amorphous Mo54N36O10, melt-quenched by DFT-PBEsol (remark: not fully relaxed; a learned potential made the glass) -> DOS(EF) 0.48 states/(eV atom)
a-In-Zn-O (cation ratio In:Zn = 1:5), Zn atom (bonded to 4 O; 3.04 Å from the defect) at an O vacancy holding one H (charge +1; as H on metal; the missing O was bonded to 2 In and 1 Zn; nearest metals Zn at 2.0 Å, In at 2.1 Å, In at 2.5 Å, Zn at 2.8 Å and Zn at 3.2 Å) by DFT-r2SCAN (remark: such values missed their lab check; a learned potential made the glass) -> electric quadrupole interaction constant C_Q(⁶⁷Zn) 8.5 MHz, asymmetry ηQ of the quadrupole coupling tensor 0.29
initially bare W(110), after adsorbing 4.7 S per nm², 0.85 nm² cell by RPBE//r2SCAN+rVV10 (remark: r2SCAN+rVV10 missed its lab check on level shifts) -> electron work function 4.74 eV, work function change relative to the unmodified surface 0.10 eV
Ge-doped BAs (F-43m, 3.12% of B sites substituted, 1.1×10²¹ cm⁻³), periodic dopants in charge state q = 0, undoped lattice parameters from r2SCAN, w/o SOC by DFT-r2SCAN (remark: not checked against measurements) -> doped-to-undoped band velocity ratio at the Fermi surface, corrected for supercell band folding 1.01, spectral weight of the band crossing EF after unfolding 85 %, projection of the band onto Ge atoms at the Fermi surface 8.1 %, replaced-atom character of the undoped band at the Fermi surface 1.4 %
Si–N bond cleavage in the silicon nitride cluster model Si(NHSiH3)(OH)2-NHSiH3 by two HF molecules in aqueous solution, extra explicit H2O: 3, etchant: 1 mol/L, preassociated, mechanism: associative by ωB97M-V/C-PCM//B3LYP-D4 (remark: this method missed its lab check) -> free energy of the pre-reaction complex with respect to the isolated reactants at 25 °C 21.5 kJ mol⁻¹, Gibbs free energy change at 25 °C from the separated reactants to transition state 1 (Si-F bond-forming step) 43.8 kJ mol⁻¹, free energy of intermediate 1 (adduct) at 25 °C with respect to the separated reactants 0.0 kJ mol⁻¹, Gibbs free energy of the second intermediate (adduct) relative to the separated reactants at 25 °C -4.1 kJ mol⁻¹, Gibbs energy of the Si–N cleavage transition state (TS2) at 25 °C measured from the reactants at infinite separation -0.5 kJ mol⁻¹, relative Gibbs energy of the post-reaction complex (25 °C, separated reactants as zero) -38.9 kJ mol⁻¹
cubic TaC (Fm-3m), substitutional Nb impurity at the Ta site (Nb_Ta), chemical potentials bounded by the elemental phases or spontaneous vacancy formation, competing compounds not considered by RPBE on r2SCAN geometries (remark: not checked against measurements) -> Nb impurity formation energy in the Ta-rich limit, referenced to bulk Nb -0.84 eV, Nb impurity formation energy in the C-rich limit, referenced to bulk Nb -1.26 eV
InP (F-43m), ordered N-for-P substitution (1 per 8 P sites), charge-neutral In8P7N cell with F-43m symmetry, under [111] uniaxial tensile stress, remaining stresses zero by DFT-PBEsol (remark: not checked against measurements; the functionals may not fail in the same way; earlier instabilities weren't tested) -> relative change in theoretical tensile strength σth vs. the pure host -15.2 %
Al-terminated RuAl(100) slab with Rh substituted at one Al site 2.8 Å below the surface by BEEF-vdW on rescaled rev-vdW-DF2 geometries (remark: the same calculation in rev-vdW-DF2 missed its lab check on pure metals) -> substitution energy of Rh for Al relative to bulk Rh and bulk Al 2.01 eV, seg. energy (ref. like site at depth 5.8 Å, negative favors this site) -0.20 eV
clean TiN(100) surface after uptake of 5.6 I atoms/nm², removal of one surface atom as TiI(g), cell area 0.71 nm² by RPBE//r2SCAN+rVV10 (remark: not checked against measurements; an upper bound) -> ΔE_rem (minimum over sites found, any ligands supplied by the surface) 6.40 eV
H transfer from adsorbed HCOOH to the surface, leaving adsorbed HCOO, on Ru(0001) already bearing 1.9 MeCp ligands per square nanometer, A = 1.59 nm² by harmonic transition-state theory on optB88-vdW//rev-vdW-DF2 (remark: the same calculation in rev-vdW-DF2 missed its lab check on clean surfaces' barriers) -> log10(k1/s⁻¹), forward step, T = 200 °C 12.0, log10(k1/s⁻¹), forward step, T = 300 °C 12.2, log10(k1/s⁻¹), forward step, T = 400 °C 12.4, log10 of the reverse rate constant in s⁻¹ at 300 °C, per site at unit coverages 0.3
rhombohedral Sb2Te3, interstitial Co atom (Co_i) by r2SCAN+rVV10 (remark: this charge state isn't settled) -> Bader charge of the Co atom in charge state +1 0.41 e, Bader charge of the Co atom in charge state -1 -0.09 e
V_As near the In0.5Al0.5As/In0.5Ga0.5As(001) interface, with the In0.5Al0.5As pseudomorphic, 2.2 Å into In0.5Al0.5As from interface 1, local environment 2 Al + 2 In by DFT-HSE06 (remark: one site in one model; one charge is only metastable; this method missed its lab check; includes rebonding) -> optical (vertical) defect level for charge +2 → +1, referenced to the valence band edge of In0.5Ga0.5As 0.12 eV, E(q = +1, geometry of q = +2) − E(q = +1, relaxed geometry) 0.71 eV, ΔQ = (Σ mi ΔR_i²)^½ between charge states +2 and +1 8.4 amu^½ Å
monoclinic ZrO2 (P2_1/c), Mg–N complex (Mg_Zr–N_O), ground-state configuration in each charge state by DFT-HSE06 (remark: a charge isn't stable at this strain; not checked against measurements) -> ΔE_form (-2% biaxial strain, (001) plane, q = +1, EF at VBM) 154 meV
planar-constrained hexagonal h-AlN with 8.33% of the cations replaced by Ga and 8.33% by Lu, σ = 0, single SQS configuration, Al40Ga4Lu4N48 by r2SCAN+rVV10 (remark: not checked against measurements) -> unit-cell edge length a 3.346 angstrom, cell length c 4.243 angstrom
elementary step Ni(CO)4* → Ni(CO)3* + CO* over the Si termination of NiSi2(111) in the presence of preadsorbed iodine (5.2 atoms/nm²), A = 1.15 nm² by rev-vdW-DF2 (remark: this method missed its lab check on clean surfaces' barriers; only an estimate, as no saddle converged; it binds differently on the clean surface) -> transition-state energy relative to that on the clean surface, both referenced to the gas phase 0.46 eV
TiC (Fm-3m), Sn on Ti's site, rich limits set by the pure elements or spontaneous vacancies, ignoring other compounds by RPBE on r2SCAN geometries (remark: not checked against measurements) -> Sn impurity formation energy in the Ti-rich limit, referenced to bulk Sn 5.11 eV, Sn impurity formation energy in the C-rich limit, referenced to bulk Sn 4.61 eV
InGaZnO4 (P2/m), Li on Zn's site next to Mg on Zn's site, Ga and Zn ordered in rows, charge 0, spin 1/2, about C1 symmetry by DD-PBE0 on HSE06 geometries -> total spin-up minus spin-down population of the Ga atoms -0.01 electrons, total spin-up minus spin-down population of the In atoms 0.00 electrons, total spin-up minus spin-down population of the Li atoms -0.01 electrons, total spin-up minus spin-down population of the Mg atoms 0.00 electrons, total spin-up minus spin-down population of the O atoms 1.02 electrons, total spin-up minus spin-down population of the Zn atoms 0.00 electrons
the reaction Rh(MeCp)(chd)* → Rh(chd)* + (MeCp)* on Rh(111) precovered with 10.2 H per nm², 1.57 nm² cell, chd: 1,3-cyclohexadiene by r2SCAN+rVV10//rev-vdW-DF2 (remark: the same calculation in rev-vdW-DF2 missed its lab check on clean surfaces' barriers; the path may rise further; any barrier to entering the layer is left out; only an estimate, as no saddle converged; the slab's lower magnetic state isn't used) -> apparent activation energy relative to the gas-phase reactant -1.10 eV
scission of surface-bound Ti(C6H6)2 into surface-bound Ti(C6H6) and C6H6 on the Si/Ti termination of Ti5Si3(0001) by optB88-vdW//rev-vdW-DF2 (remark: this method puts whole depositions too far uphill; the program warned about an electronic state) -> ΔE of reaction with adsorbates at infinite separation -1.43 eV
cubic Cu (Fm-3m), Ru_Cu–Ti_Cu defect pair, cell with 108 lattice sites, actual separation 3.61 Å, nominal site separation 3.57 Å, 4 mutual host neighbours by DFT-r2SCAN -> change in total relaxation volume on association of the two defects 0.0 Å^3, maximum displacement d_max of the host atoms 0.05 angstrom, q_Bader(Ru) -0.25 e, closest Ru-Cu contact 2.55 angstrom, offset Δr(Ru) from the lattice site 0.02 angstrom, q_Bader(Ti) 1.40 e
hydroxylated hexagonal La2O3(0001), with 10.0 OH per nm², C atom (in C3H8AlO2; bonded to 3 H and C; one of 2 alike) of the adsorbed product of the step O-AlMe(OiPr)* + H2O → O-Al(OH)(OiPr)* + CH4 (earlier: AlMe2(OiPr) monomer binds at O-H and loses Me as CH4), coverage 0.83 per nm² by HSE06 ΔSCF on r2SCAN+rVV10 geometries (remark: not checked against measurements; one of several forms of this termination; the surface is metastable, as it has a lower form; the product may have lower forms; a little less sure, as it converged slowly) -> C 1s binding energy shift relative to C bonded to 3 H and C in gas-phase AlMe2(OiPr) -1.48 eV
Se-doped In2O3 (Ia-3, 6.25% of In sites substituted, 1.9×10²¹ cm⁻³), r2SCAN cell dimensions of the dopant-free crystal, periodic neutral dopants on 6-coordinate sites with O ligands, local point group 1, spin-orbit effects excluded by LAK on r2SCAN geometries (remark: not checked against measurements; another form is close in energy, and other methods may prefer it) -> change in energy on doping of the lowest level arising from the conduction band edge splitting -1.570 eV, spectral weight of the lowest level of the split conduction band edge 19 %, doping-induced shift of the second-lowest level of the split conduction band edge 0.330 eV, spectral weight (split conduction band edge, 2nd-lowest level) 69 %
pristine cobalt (0001) substrate, C atom (in C5MoO5; bonded to O and Mo; one of 3 alike) of the adsorbed product of the step Mo(CO)6 → Mo(CO)5* + CO*, adsorption density 1.19 nm⁻² by RPBE ΔSCF on r2SCAN+rVV10 geometries (remark: not checked against measurements; the product may have lower forms) -> C 1s core-level shift (work function of the adsorbate-free surface added) with respect to C bound to O and Mo in gaseous molybdenum hexacarbonyl -2.66 eV
orthorhombic MgZnO2 (Pmc2_1), substitutional Rh impurity at the Zn site (Rh_Zn), ordered phase of the alloy by DFT-r2SCAN (remark: the spin is unsure) -> on-site magnetic moment of Rh in the 0 charge state, integrated over the PAW sphere 2.26 Bohr magnetons